Q: What does PBEsol give for In3Al3NP5 (P3m1) (+0.5% uniaxial strain along [1-100])?
A: The energy relative to the unstrained cell is 0.128 meV/atom and the uniaxial stress, positive in tension is 0.447 GPa.

Task: estimate the r2SCAN result for SiC (P42/mnm) (+0.8% biaxial strain in the (001) plane).
Answer: energy relative to the unstrained cell 2.045 meV/atom and mean in-plane stress, positive in tension 3.868 GPa

Q: What does Stillinger-Weber (force field) give for CdHg2Zn2Se5 (R3m) (+3.6% biaxial strain in the (0001) plane, other dimensions held)?
A: The energy relative to the unstrained cell is 28.22 meV/atom and the mean in-plane stress, positive in tension is 4.600 GPa.

Task: estimate the Tersoff (force field) result for SiO2 (Ibam) (-1.2% uniaxial strain along [100]).
Answer: energy relative to the unstrained cell 0.438 meV/atom and uniaxial stress, positive in tension -0.805 GPa